Relaxed structures from a DFT study of Sc on Al's site in InAl3As4 (P-43m)

They can include metastable forms and reference structures, such as a clean host or a free molecule. Learned potentials proposed many of the starting structures, and made any amorphous part.

A periodic cell (Al17As24In6Sc), relaxed in r2SCAN:
48
Lattice="-5.7807 -5.7807 5.7807 -5.7807 5.7807 5.7807 -5.7807 0 -11.5614" pbc="T T T"
As -10.078 -1.539 -7.26
As -7.397 1.425 -7.219
Al -8.629 -2.902 -5.796
In -5.769 -0.015 -5.78
Al -8.717 2.878 -5.761
As -9.957 -4.35 -4.335
As -7.271 -1.505 -4.27
As -10.074 1.496 -4.255
Sc -11.568 -2.879 -2.884
Al -8.622 0.037 -2.886
Al -2.892 -0.005 -2.891
Al -11.565 2.893 -2.891
As -7.273 -4.285 -1.503
As -4.275 -1.505 -1.503
As -13.054 1.499 -1.523
As -7.255 1.534 -1.505
As -10.045 4.273 -1.517
As -9.931 -1.437 -1.437
Al -8.62 -2.889 0.03
In -11.552 0.007 0.001
In -5.787 -0.006 -0.004
Al -8.667 2.895 -0.004
As -10.04 -4.282 1.493
As -13.048 -1.533 1.479
As -7.273 -1.491 1.534
As -1.517 -1.502 1.514
As -10.054 1.516 1.504
As -4.291 1.497 1.503
As -7.286 4.28 1.501
Al -11.544 -2.892 2.866
Al -5.805 -2.893 2.915
Al -14.405 -0.034 2.88
Al -8.672 0.015 2.891
Al -2.943 -0.037 2.9
Al -11.556 2.889 2.897
Al -5.791 2.889 2.883
As -10.07 -1.495 4.244
As -7.306 -4.282 4.289
As -7.291 1.518 4.278
As -4.29 4.272 4.269
Al -8.723 -2.888 5.753
In -11.555 -0.006 5.779
In -5.791 0.006 5.775
Al -8.677 2.895 5.788
In -5.791 5.768 5.776
As -7.411 -1.434 7.217
As -10.091 1.534 7.287
Al -8.722 0.037 8.667

A periodic cell (Al17As24In6Sc, charge +2), relaxed in r2SCAN with forces of up to 0.14 eV/Å left:
48
Lattice="-5.7807 -5.7807 5.7807 -5.7807 5.7807 5.7807 -5.7807 0 -11.5614" pbc="T T T"
As -10.039 4.239 -7.275
As -7.564 1.326 -7.1
Al -8.715 -2.74 -5.813
In -11.477 -0.01 -5.849
In -5.838 -0.022 -5.717
Al -8.781 2.842 -5.662
As -10.543 -3.806 -4.513
As -12.626 -1.978 -4.535
As -7.301 -1.524 -4.215
As -10.137 1.472 -4.184
Al -2.948 -0.06 -2.976
Al -8.594 0.082 -2.87
Al -11.625 2.9 -2.885
Al -14.614 0.186 -2.673
Sc -11.588 -2.884 -2.332
As -7.283 -4.255 -1.483
As -4.282 -1.513 -1.508
As -7.23 1.572 -1.516
As -10.135 4.258 -1.466
As -13.066 1.547 -1.407
As -9.83 -1.32 -1.328
In -0.077 -0.003 -0.089
In -5.777 0.012 -0.03
Al -8.66 2.872 -0.006
Al -8.602 -2.857 0.091
In -11.518 0.056 0.074
As -10.073 -4.263 1.467
As -13.061 -1.515 1.479
As -7.213 -1.485 1.531
As -1.501 -1.49 1.48
As -4.276 1.535 1.452
As -7.288 4.255 1.477
As -10.02 1.53 1.551
Al -2.944 -0.006 2.797
Al -11.501 -2.863 2.902
Al -5.777 -2.935 2.862
Al -8.614 0.011 2.892
Al -11.544 2.884 2.903
Al -5.782 2.88 2.856
Al -14.265 -0.22 3.14
As -7.321 -4.364 4.117
As -4.278 -1.508 4.152
As -9.982 -1.491 4.262
As -7.248 1.502 4.287
Al -8.643 -3.017 5.656
Al -8.637 2.904 5.748
In -11.546 -0.065 5.763
As -10.026 1.48 7.225

A periodic cell (Al17As24In6Sc, charge -2), relaxed in r2SCAN with forces of up to 0.10 eV/Å left:
48
Lattice="-5.7807 -5.7807 5.7807 -5.7807 5.7807 5.7807 -5.7807 0 -11.5614" pbc="T T T"
As -7.299 -1.489 -10.041
As -10.073 -1.56 -7.246
As -7.433 1.4 -7.19
Al -8.612 -2.915 -5.776
In -5.75 -0.023 -5.795
Al -8.73 2.878 -5.769
In -11.541 -5.74 -5.735
As -9.936 -4.307 -4.284
As -7.255 -1.501 -4.272
As -10.078 1.494 -4.244
Sc -11.665 -2.88 -2.89
Al -8.615 0.017 -2.887
Al -2.892 -0.002 -2.895
Al -11.58 2.884 -2.895
As -7.251 -4.287 -1.495
As -9.907 -1.494 -1.487
As -4.268 -1.506 -1.505
As -13.052 1.485 -1.518
As -7.257 1.536 -1.507
As -10.033 4.278 -1.544
In -11.524 -0.065 -0.054
Al -8.595 -2.874 0.029
In -5.786 -0.006 -0.007
Al -8.671 2.909 -0.01
As -10.03 -4.272 1.486
As -13.052 -1.542 1.461
As -7.27 -1.478 1.547
As -10.067 1.509 1.478
As -4.298 1.499 1.509
As -7.292 4.284 1.497
Al -11.549 -2.884 2.86
Al -5.814 -2.897 2.926
Al -14.374 -0.032 2.869
Al -8.683 0.034 2.881
Al -2.95 -0.034 2.908
Al -11.545 2.893 2.893
Al -5.796 2.888 2.889
As -10.073 -1.499 4.234
As -7.312 -4.286 4.299
As -7.296 1.516 4.279
As -4.303 4.281 4.277
Al -8.725 -2.904 5.756
In -11.535 -0.006 5.784
In -5.786 0.001 5.787
Al -8.665 2.892 5.796
As -7.461 -1.399 7.192
As -10.095 1.556 7.296
Al -8.728 0.053 8.676

A periodic cell (Al17As24In6Sc, charge -2, atomic moments summing to 0.6 μB), relaxed in r2SCAN:
48
Lattice="-5.7807 -5.7807 5.7807 -5.7807 5.7807 5.7807 -5.7807 0 -11.5614" pbc="T T T"
As -7.288 -1.49 -10.039
As -10.058 -1.554 -7.255
As -7.447 1.417 -7.187
In -11.547 -5.758 -5.757
Al -8.606 -2.92 -5.79
In -5.761 0.006 -5.802
Al -8.742 2.877 -5.755
As -9.955 -4.298 -4.317
As -7.254 -1.505 -4.279
As -10.083 1.481 -4.24
Sc -11.624 -2.886 -2.854
Al -8.623 0.017 -2.888
Al -2.893 -0.005 -2.888
Al -11.568 2.878 -2.885
As -7.26 -4.286 -1.498
As -4.272 -1.507 -1.501
As -13.045 1.474 -1.528
As -7.261 1.54 -1.512
As -10.04 4.288 -1.536
As -9.906 -1.472 -1.449
Al -8.601 -2.886 0.034
In -11.521 -0.028 -0.026
In -5.792 -0.004 -0.01
Al -8.676 2.904 -0.016
As -10.035 -4.275 1.494
As -13.061 -1.53 1.464
As -10.053 1.521 1.498
As -4.304 1.499 1.505
As -7.294 4.284 1.498
As -7.262 -1.485 1.551
Al -11.556 -2.884 2.851
Al -5.799 -2.891 2.925
Al -14.404 -0.007 2.86
Al -8.67 0.029 2.89
Al -2.948 -0.035 2.9
Al -11.55 2.886 2.893
Al -5.804 2.893 2.886
As -10.08 -1.493 4.226
As -7.309 -4.283 4.291
As -7.289 1.519 4.287
As -4.304 4.273 4.272
Al -8.737 -2.892 5.742
In -11.541 -0.006 5.784
In -5.784 -0.021 5.783
Al -8.664 2.907 5.796
As -7.434 -1.442 7.189
As -10.082 1.54 7.294
Al -8.714 0.018 8.663

A periodic cell (Al17As24In6Sc, charge -1, atomic moments summing to 0.4 μB), relaxed in r2SCAN:
48
Lattice="-5.7807 -5.7807 5.7807 -5.7807 5.7807 5.7807 -5.7807 0 -11.5614" pbc="T T T"
As -10.071 -1.552 -7.25
As -7.421 1.41 -7.211
In -11.551 -5.774 -5.762
Al -8.62 -2.916 -5.782
In -11.568 -0.009 -5.772
In -5.769 -0.013 -5.79
Al -8.722 2.875 -5.771
As -9.944 -4.333 -4.313
As -7.267 -1.504 -4.27
As -10.072 1.493 -4.25
Sc -11.609 -2.879 -2.885
Al -5.775 -2.889 -2.883
Al -8.619 0.03 -2.881
Al -2.892 -0.003 -2.89
Al -11.567 2.888 -2.892
As -7.268 -4.285 -1.499
As -9.917 -1.457 -1.459
As -4.274 -1.504 -1.502
As -13.049 1.489 -1.523
As -7.254 1.543 -1.505
As -10.04 4.279 -1.528
Al -8.613 -2.878 0.026
In -11.532 -0.021 -0.023
In -5.791 -0.005 -0.005
Al -8.672 2.902 -0.006
As -10.035 -4.277 1.488
As -13.049 -1.539 1.464
As -7.271 -1.487 1.544
As -1.517 -1.496 1.517
As -10.061 1.52 1.501
As -4.297 1.496 1.503
As -7.289 4.283 1.501
Al -11.545 -2.887 2.86
Al -5.805 -2.893 2.922
Al -14.392 -0.032 2.868
Al -8.674 0.028 2.889
Al -2.95 -0.039 2.904
Al -5.793 2.889 2.884
As -10.072 -1.493 4.237
As -7.307 -4.285 4.294
As -7.287 1.515 4.283
As -4.298 4.273 4.268
Al -8.728 -2.892 5.751
In -11.549 -0.004 5.781
Al -8.67 2.898 5.79
As -7.442 -1.422 7.204
As -10.092 1.543 7.289
Al -8.723 0.039 8.669

A periodic cell (Al35As48In12Sc), relaxed in r2SCAN:
96
Lattice="5.7807 11.5614 5.7807 5.7807 5.7807 -11.5614 -5.7807 11.5614 -5.7807" pbc="T T T"
Al 0.001 14.453 -14.448
As 4.256 13.07 -13.069
As 1.502 15.845 -13.065
In -0.004 11.569 -11.565
In 5.774 11.575 -11.564
Al 2.885 14.455 -11.56
In -0.01 17.344 -11.551
Al 2.929 20.238 -11.532
As 4.177 10.11 -10.112
As 1.489 13.09 -10.061
As -1.515 15.836 -10.052
As 4.282 15.834 -10.063
As 1.514 18.85 -10.055
As 7.294 18.842 -10.046
As 4.299 21.622 -10.04
As 7.291 24.632 -10.049
Sc 5.784 8.648 -8.664
Al -2.882 11.556 -8.675
Al 2.849 11.58 -8.678
Al 5.782 14.446 -8.672
Al 0 14.465 -8.68
Al 2.893 17.331 -8.675
Al 0.001 20.229 -8.672
Al 5.783 20.226 -8.671
Al 2.892 23.114 -8.667
Al 8.667 23.111 -8.672
As 1.495 10.055 -7.281
As -1.487 13.07 -7.316
As 4.265 13.064 -7.298
As 1.506 15.836 -7.288
As 7.282 15.832 -7.282
As 4.269 18.847 -7.298
As 10.044 18.853 -7.287
As 1.501 21.615 -7.284
As 7.264 21.618 -7.299
As 4.265 24.637 -7.291
As 4.146 7.218 -7.225
As 7.391 10.119 -7.225
In -0.009 5.786 -5.777
Al -2.886 8.666 -5.777
In -0.002 11.57 -5.781
In 5.784 11.574 -5.777
Al -2.848 14.446 -5.807
Al 2.889 14.445 -5.783
Al 8.675 14.454 -5.776
In 0.008 17.35 -5.785
In 5.773 17.342 -5.784
Al 2.894 20.229 -5.785
Al 8.632 20.235 -5.802
Al 2.843 8.661 -5.745
As -1.476 10.032 -4.281
As 4.278 10.049 -4.286
As -4.156 12.997 -4.336
As 1.513 13.062 -4.27
As 7.292 13.071 -4.264
As -1.49 15.839 -4.281
As 4.274 15.828 -4.281
As 10.059 15.843 -4.273
As 1.519 18.847 -4.274
As 7.28 18.841 -4.273
As 4.28 21.615 -4.284
As 1.484 7.274 -4.241
Al -0.001 2.886 -2.886
Al 2.884 5.769 -2.881
Al -0.004 8.659 -2.874
Al -2.846 11.522 -2.892
Al 2.886 11.54 -2.891
Al 0.008 14.448 -2.889
Al 5.763 14.434 -2.889
Al 2.89 17.328 -2.891
Al 8.621 17.296 -2.882
Al -2.843 17.365 -2.883
Al 0.024 20.241 -2.895
Al 5.777 20.228 -2.89
As 1.5 4.268 -1.492
As 4.27 7.287 -1.511
As 1.503 10.045 -1.498
As -1.503 13.068 -1.507
As 4.255 13.058 -1.512
As 1.503 15.834 -1.498
As 7.247 15.807 -1.493
As 4.265 18.847 -1.514
As -1.481 18.88 -1.508
As 1.518 21.618 -1.507
Al 2.895 8.665 0.006
In 0.008 11.565 0.001
In 5.778 11.567 -0.004
Al 2.888 14.445 0.005
Al 8.664 14.446 0.006
In 0.003 17.35 0.001
In 0.003 23.122 -0.01
As 1.515 7.28 1.514
As 4.286 10.053 1.504
As 7.286 13.062 1.514
As 4.275 15.832 1.506
Al 2.894 11.547 2.894

A periodic cell (Al35As48In12Sc, charge -1, atomic moments summing to 0.4 μB), relaxed in r2SCAN:
96
Lattice="5.7807 11.5614 5.7807 5.7807 5.7807 -11.5614 -5.7807 11.5614 -5.7807" pbc="T T T"
Al -0.002 14.456 -14.448
As 4.257 13.074 -13.07
As 1.505 15.847 -13.072
In 0 11.565 -11.565
In 5.768 11.557 -11.57
Al 2.882 14.455 -11.566
In -0.027 17.328 -11.559
Al 2.926 20.24 -11.534
As 4.137 10.135 -10.129
As 1.481 13.101 -10.063
As 4.279 15.833 -10.061
As 1.506 18.845 -10.064
As 7.289 24.637 -10.05
As -1.529 15.834 -10.035
As 7.291 18.84 -10.047
As 4.294 21.624 -10.037
Sc 5.76 8.705 -8.665
Al 2.839 11.59 -8.681
Al 5.78 14.438 -8.674
Al -0.011 14.46 -8.678
Al 2.888 17.333 -8.68
Al -0.002 20.224 -8.679
Al 5.78 20.226 -8.674
Al 2.891 23.121 -8.666
Al 8.666 23.116 -8.672
As 1.502 10.051 -7.287
As -1.485 13.064 -7.314
As 4.268 13.059 -7.293
As 1.509 15.83 -7.296
As 7.282 15.829 -7.286
As 4.269 18.844 -7.297
As 10.053 18.841 -7.277
As 1.501 21.614 -7.29
As 7.264 21.616 -7.307
As 4.265 24.64 -7.284
As 4.159 7.215 -7.228
As 7.411 10.128 -7.224
In -0.009 5.783 -5.771
Al -2.886 8.67 -5.778
In -5.751 11.545 -5.775
In -0.002 11.557 -5.783
In 5.796 11.559 -5.771
Al -2.859 14.421 -5.794
Al 2.89 14.439 -5.784
Al 8.675 14.456 -5.769
In 0.006 17.333 -5.785
In 5.777 17.337 -5.779
Al 2.893 20.227 -5.785
Al 8.631 20.231 -5.806
Al 2.847 8.643 -5.75
As -1.484 10.039 -4.277
As 4.266 10.047 -4.282
As -4.187 13.012 -4.318
As 1.509 13.062 -4.273
As 7.287 13.078 -4.26
As -1.501 15.835 -4.278
As 4.269 15.828 -4.279
As 10.053 15.844 -4.268
As 1.514 18.84 -4.283
As 7.281 18.839 -4.271
As 4.279 21.613 -4.286
As 1.479 7.278 -4.235
Al -0.002 2.881 -2.88
Al 2.877 5.77 -2.875
Al -0.01 8.66 -2.876
Al -2.866 11.533 -2.908
Al 2.883 11.54 -2.893
Al 0.003 14.445 -2.893
Al 5.762 14.436 -2.886
Al 2.89 17.331 -2.892
Al 8.635 17.301 -2.875
Al -2.841 17.367 -2.883
Al 0.029 20.238 -2.903
Al 5.778 20.226 -2.892
Al 2.904 23.117 -2.901
As 1.509 4.261 -1.493
As 4.272 7.284 -1.508
As 1.502 10.044 -1.5
As -1.507 13.066 -1.511
As 4.253 13.058 -1.511
As 1.503 15.834 -1.502
As 7.245 15.812 -1.496
As 4.266 18.847 -1.511
As -1.479 18.888 -1.508
As 1.529 21.611 -1.529
Al 2.89 8.66 0.005
In 0.003 11.56 -0.002
In 5.779 11.562 -0.002
Al 2.887 14.446 0.007
Al 8.659 14.451 0.009
In 0.002 17.351 0.002
As 1.51 7.276 1.508
As 4.281 10.051 1.504
As 7.283 13.062 1.512
As 4.271 15.831 1.513
Al 2.898 11.549 2.897

A periodic cell (Al17As24In6Sc), relaxed in HSE06:
48
Lattice="-5.7807 -5.7807 5.7807 -5.7807 5.7807 5.7807 -5.7807 0 -11.5614" pbc="T T T"
As -7.293 -1.499 -10.046
As -10.079 -1.538 -7.258
As -7.39 1.433 -7.228
Al -8.632 -2.906 -5.796
In -5.776 -0.015 -5.778
Al -8.715 2.873 -5.76
As -9.963 -4.341 -4.326
As -7.278 -1.513 -4.266
As -10.078 1.495 -4.255
Sc -11.568 -2.879 -2.885
Al -5.776 -2.891 -2.88
Al -8.624 0.038 -2.887
Al -2.892 -0.004 -2.891
Al -11.565 2.893 -2.89
As -7.281 -4.282 -1.505
As -4.273 -1.506 -1.502
As -13.051 1.496 -1.524
As -7.253 1.535 -1.507
As -10.05 4.28 -1.517
As -9.937 -1.444 -1.45
Al -8.625 -2.886 0.028
In -11.547 0.006 0
In -5.784 -0.005 -0.002
Al -8.67 2.896 -0.009
As -10.041 -4.283 1.491
As -13.046 -1.535 1.477
As -7.272 -1.494 1.534
As -10.054 1.521 1.507
As -4.286 1.497 1.507
As -7.289 4.278 1.5
Al -11.542 -2.892 2.864
Al -5.804 -2.894 2.916
Al -14.407 -0.033 2.877
Al -8.673 0.015 2.89
Al -2.939 -0.036 2.903
Al -5.79 2.89 2.88
As -10.07 -1.497 4.246
As -7.306 -4.282 4.29
As -7.292 1.521 4.274
As -4.285 4.266 4.267
Al -8.72 -2.887 5.756
In -11.558 -0.005 5.778
In -5.794 0.006 5.775
Al -8.674 2.896 5.791
In -5.785 5.769 5.775
As -7.405 -1.441 7.227
As -10.091 1.533 7.288
Al -8.721 0.036 8.667

A periodic cell (Al17As24In6Sc, charge -1, net moment 1 μB), relaxed in HSE06:
48
Lattice="-5.7807 -5.7807 5.7807 -5.7807 5.7807 5.7807 -5.7807 0 -11.5614" pbc="T T T"
As -10.076 -1.553 -7.251
As -7.417 1.414 -7.214
Al -8.625 -2.914 -5.776
In -11.566 -0.009 -5.768
In -5.779 -0.02 -5.788
Al -8.716 2.877 -5.774
As -9.949 -4.323 -4.305
As -7.268 -1.516 -4.258
As -10.072 1.5 -4.251
Sc -11.618 -2.877 -2.886
Al -8.628 0.024 -2.884
Al -2.892 0 -2.892
Al -11.569 2.888 -2.891
As -7.276 -4.28 -1.506
As -9.92 -1.467 -1.464
As -4.271 -1.5 -1.495
As -13.05 1.494 -1.521
As -7.26 1.541 -1.511
As -10.042 4.28 -1.525
Al -8.617 -2.878 0.026
In -17.32 0.003 0.021
In -11.532 -0.027 -0.03
In -5.79 0.004 -0.002
Al -8.673 2.901 -0.007
As -10.041 -4.282 1.484
As -13.046 -1.54 1.467
As -7.272 -1.484 1.543
As -1.515 -1.495 1.514
As -10.066 1.518 1.497
As -4.286 1.498 1.509
As -7.288 4.287 1.495
Al -11.545 -2.889 2.859
Al -5.81 -2.893 2.922
Al -14.397 -0.031 2.864
Al -8.674 0.034 2.89
Al -2.944 -0.041 2.909
Al -11.55 2.89 2.904
Al -5.792 2.891 2.878
As -10.073 -1.492 4.236
As -7.303 -4.291 4.297
As -7.278 1.517 4.279
As -4.292 4.268 4.261
Al -8.724 -2.89 5.751
In -11.549 0.005 5.776
Al -8.667 2.893 5.792
As -7.439 -1.425 7.203
As -10.091 1.543 7.295
Al -8.715 0.035 8.668

A periodic cell (Al17As24In6Sc, charge +2), relaxed in HSE06:
48
Lattice="-5.7807 -5.7807 5.7807 -5.7807 5.7807 5.7807 -5.7807 0 -11.5614" pbc="T T T"
As -10.027 4.231 -7.27
As -7.546 1.334 -7.103
In -11.464 0.003 -5.875
Al -8.733 -2.721 -5.818
In -5.843 -0.027 -5.698
Al -8.772 2.836 -5.65
As -12.589 -2.013 -4.605
As -10.615 -3.731 -4.546
As -7.315 -1.542 -4.201
As -10.141 1.466 -4.182
Al -2.95 -0.082 -2.985
Al -8.597 0.076 -2.867
Al -11.623 2.897 -2.887
Al -14.665 0.245 -2.625
Sc -11.631 -2.83 -2.357
As -7.288 -4.253 -1.471
As -4.285 -1.516 -1.497
As -7.228 1.561 -1.514
As -13.064 1.558 -1.39
As -10.141 4.243 -1.446
As -9.836 -1.336 -1.33
In -0.074 0.006 -0.098
In -5.77 0.015 -0.014
Al -8.661 2.851 -0.002
Al -8.616 -2.868 0.105
In -11.514 0.053 0.086
As -4.26 1.552 1.445
As -10.072 -4.282 1.48
As -13.048 -1.529 1.487
As -7.218 -1.489 1.533
As -7.286 4.239 1.469
As -10.02 1.529 1.565
Al -2.922 0.013 2.779
Al -11.497 -2.878 2.902
Al -5.777 -2.925 2.865
Al -8.616 0.005 2.893
Al -11.546 2.879 2.914
Al -5.778 2.883 2.85
Al -14.211 -0.282 3.201
As -7.326 -4.38 4.09
As -4.26 -1.484 4.123
As -9.991 -1.491 4.26
As -7.249 1.508 4.277
Al -8.637 -3.024 5.622
Al -8.628 2.907 5.749
In -11.542 -0.062 5.771
As -10.034 1.495 7.223
As -7.266 4.293 7.255

A periodic cell (Al17As24In6Sc, charge -2, net moment 2 μB), relaxed in HSE06:
48
Lattice="-5.7807 -5.7807 5.7807 -5.7807 5.7807 5.7807 -5.7807 0 -11.5614" pbc="T T T"
As -7.288 -1.49 -10.038
As -10.06 -1.554 -7.257
As -7.435 1.422 -7.199
In -11.548 -5.765 -5.762
Al -8.614 -2.919 -5.784
In -5.769 0.002 -5.795
Al -8.731 2.874 -5.76
As -9.957 -4.301 -4.316
As -7.259 -1.514 -4.267
As -10.082 1.485 -4.246
Sc -11.617 -2.89 -2.86
Al -8.632 0.016 -2.887
Al -2.892 -0.007 -2.89
Al -11.569 2.873 -2.887
As -7.268 -4.28 -1.503
As -9.914 -1.475 -1.451
As -4.271 -1.502 -1.496
As -13.047 1.479 -1.525
As -7.265 1.539 -1.513
As -10.048 4.284 -1.532
Al -8.612 -2.886 0.032
In -11.527 -0.025 -0.025
In -5.793 -0.002 -0.007
Al -8.678 2.904 -0.015
As -10.04 -4.276 1.497
As -13.062 -1.528 1.469
As -7.267 -1.487 1.549
As -10.056 1.52 1.499
As -4.296 1.504 1.504
As -7.29 4.286 1.494
Al -11.559 -2.883 2.854
Al -5.799 -2.889 2.922
Al -14.412 -0.007 2.865
Al -8.668 0.031 2.892
Al -2.946 -0.031 2.901
Al -11.547 2.887 2.898
Al -5.799 2.896 2.883
As -10.078 -1.493 4.226
As -7.306 -4.285 4.287
As -7.283 1.522 4.284
As -4.295 4.269 4.269
Al -8.728 -2.888 5.744
In -11.542 -0.002 5.779
In -5.783 -0.022 5.784
Al -8.662 2.907 5.797
As -7.425 -1.448 7.197
As -10.081 1.539 7.294
Al -8.706 0.015 8.662

A periodic cell (Al17As24In6Sc), relaxed in DD-RSH-CAM:
48
Lattice="-5.7807 -5.7807 5.7807 -5.7807 5.7807 5.7807 -5.7807 0 -11.5614" pbc="T T T"
As -10.078 -1.539 -7.26
As -7.397 1.425 -7.219
Al -8.629 -2.902 -5.796
In -5.769 -0.015 -5.78
Al -8.717 2.878 -5.761
As -9.957 -4.35 -4.335
As -7.271 -1.505 -4.27
As -10.074 1.496 -4.255
Sc -11.568 -2.879 -2.884
Al -8.622 0.037 -2.886
Al -2.892 -0.005 -2.891
Al -11.565 2.893 -2.891
As -7.273 -4.285 -1.503
As -4.275 -1.505 -1.503
As -13.054 1.499 -1.523
As -7.255 1.534 -1.505
As -10.045 4.273 -1.517
As -9.931 -1.437 -1.437
Al -8.62 -2.889 0.03
In -11.552 0.007 0.001
In -5.787 -0.006 -0.004
Al -8.667 2.895 -0.004
As -10.04 -4.282 1.493
As -13.048 -1.533 1.479
As -7.273 -1.491 1.534
As -1.517 -1.502 1.514
As -10.054 1.516 1.504
As -4.291 1.497 1.503
As -7.286 4.28 1.501
Al -11.544 -2.892 2.866
Al -5.805 -2.893 2.915
Al -14.405 -0.034 2.88
Al -8.672 0.015 2.891
Al -2.943 -0.037 2.9
Al -11.556 2.889 2.897
Al -5.791 2.889 2.883
As -10.07 -1.495 4.244
As -7.306 -4.282 4.289
As -7.291 1.518 4.278
As -4.29 4.272 4.269
Al -8.723 -2.888 5.753
In -11.555 -0.006 5.779
In -5.791 0.006 5.775
Al -8.677 2.895 5.788
In -5.791 5.768 5.776
As -7.411 -1.434 7.217
As -10.091 1.534 7.287
Al -8.722 0.037 8.667

A periodic cell (Al17As24In6Sc, charge -1, net moment 1 μB), relaxed in DD-RSH-CAM:
48
Lattice="-5.7807 -5.7807 5.7807 -5.7807 5.7807 5.7807 -5.7807 0 -11.5614" pbc="T T T"
As -10.078 -1.553 -7.254
As -7.412 1.423 -7.22
In -11.548 -5.776 -5.762
Al -8.625 -2.907 -5.781
In -11.567 -0.008 -5.768
In -5.776 -0.019 -5.789
Al -8.719 2.878 -5.772
As -9.945 -4.325 -4.306
As -7.267 -1.515 -4.259
As -10.074 1.5 -4.25
Sc -11.604 -2.879 -2.886
Al -8.626 0.026 -2.888
Al -2.893 0 -2.892
Al -11.571 2.889 -2.891
As -7.275 -4.279 -1.507
As -9.917 -1.468 -1.463
As -4.269 -1.502 -1.497
As -13.052 1.495 -1.52
As -7.261 1.539 -1.51
As -10.044 4.277 -1.526
Al -8.615 -2.883 0.03
In -11.538 -0.026 -0.027
In -5.787 0.003 -0.003
Al -8.671 2.902 -0.007
As -10.044 -4.281 1.487
As -13.049 -1.542 1.469
As -7.274 -1.483 1.541
As -1.517 -1.496 1.516
As -10.064 1.516 1.493
As -4.285 1.499 1.511
As -7.288 4.286 1.498
Al -11.546 -2.889 2.864
Al -5.811 -2.894 2.918
Al -14.396 -0.035 2.871
Al -8.675 0.033 2.89
Al -2.944 -0.04 2.908
Al -11.548 2.89 2.902
Al -5.792 2.89 2.88
As -10.071 -1.492 4.237
As -7.305 -4.288 4.295
As -7.279 1.516 4.279
As -4.292 4.271 4.263
Al -8.725 -2.892 5.751
In -11.55 0.003 5.777
Al -8.667 2.892 5.791
As -7.435 -1.433 7.214
As -10.092 1.544 7.293
Al -8.717 0.038 8.669

A periodic cell (Al17As24In6Sc, charge +2), relaxed in DD-RSH-CAM:
48
Lattice="-5.7807 -5.7807 5.7807 -5.7807 5.7807 5.7807 -5.7807 0 -11.5614" pbc="T T T"
As -10.016 4.226 -7.278
As -7.555 1.325 -7.096
Al -8.737 -2.721 -5.813
In -5.843 -0.033 -5.698
Al -8.776 2.834 -5.646
As -12.593 -2.014 -4.602
As -10.619 -3.721 -4.532
As -7.315 -1.546 -4.196
As -10.147 1.467 -4.178
Al -2.952 -0.084 -2.986
Al -8.593 0.081 -2.872
Al -11.628 2.896 -2.883
Al -14.653 0.238 -2.637
Sc -11.643 -2.821 -2.338
As -7.296 -4.251 -1.474
As -4.284 -1.517 -1.496
As -7.227 1.565 -1.516
As -13.068 1.558 -1.386
As -10.142 4.24 -1.449
As -9.826 -1.334 -1.332
In -0.058 0.006 -0.096
In -5.771 0.015 -0.013
Al -8.663 2.85 -0.004
Al -8.615 -2.869 0.107
In -11.512 0.053 0.084
As -4.26 1.557 1.443
As -10.073 -4.281 1.48
As -13.049 -1.529 1.484
As -7.216 -1.492 1.538
As -7.288 4.239 1.467
As -10.019 1.531 1.567
Al -2.923 0.014 2.771
Al -5.778 2.885 2.85
Al -11.496 -2.874 2.9
Al -5.776 -2.932 2.868
Al -8.614 0.007 2.892
Al -11.546 2.877 2.917
Al -14.22 -0.276 3.192
As -7.326 -4.387 4.092
As -4.256 -1.485 4.118
As -9.987 -1.491 4.257
As -7.248 1.511 4.277
Al -8.636 -3.022 5.62
In -5.684 0.001 5.686
Al -8.625 2.91 5.75
In -11.544 -0.062 5.766
As -10.031 1.495 7.22
As -7.261 4.295 7.254

A periodic cell (Al17As24In6Sc, charge -2, net moment 2 μB), relaxed in DD-RSH-CAM:
48
Lattice="-5.7807 -5.7807 5.7807 -5.7807 5.7807 5.7807 -5.7807 0 -11.5614" pbc="T T T"
As -7.289 -1.491 -10.039
As -10.063 -1.553 -7.26
As -7.432 1.431 -7.204
In -11.554 -5.765 -5.762
Al -8.614 -2.913 -5.79
In -5.766 0.003 -5.797
Al -8.735 2.876 -5.757
As -9.952 -4.302 -4.318
As -7.258 -1.513 -4.269
As -10.084 1.486 -4.244
Sc -11.605 -2.889 -2.862
Al -8.63 0.017 -2.891
Al -2.892 -0.005 -2.891
Al -11.571 2.875 -2.887
As -7.268 -4.28 -1.505
As -4.269 -1.503 -1.499
As -13.048 1.48 -1.524
As -7.266 1.537 -1.513
As -10.049 4.281 -1.532
As -9.911 -1.475 -1.45
Al -8.611 -2.891 0.036
In -11.53 -0.024 -0.023
In -5.791 -0.001 -0.007
Al -8.676 2.905 -0.015
As -10.043 -4.276 1.498
As -13.063 -1.529 1.47
As -7.268 -1.485 1.547
As -10.055 1.519 1.496
As -4.294 1.504 1.507
As -7.29 4.285 1.496
Al -11.559 -2.883 2.857
Al -5.801 -2.891 2.919
Al -14.411 -0.011 2.87
Al -8.669 0.031 2.892
Al -2.945 -0.032 2.9
Al -11.545 2.887 2.897
Al -5.8 2.894 2.884
As -10.077 -1.493 4.226
As -7.306 -4.283 4.287
As -7.284 1.52 4.285
As -4.295 4.27 4.27
Al -8.73 -2.891 5.743
In -11.543 -0.002 5.779
In -5.784 -0.021 5.785
Al -8.663 2.905 5.796
As -7.424 -1.455 7.204
As -10.081 1.539 7.294
Al -8.708 0.018 8.664
